DFT results

With ωB97X-D3(BJ), we obtain for gaseous CoI(CO)3⁻ (doublet, anion of: tricarbonyliodocobalt) a largest C-Co-I angle of 112 degrees.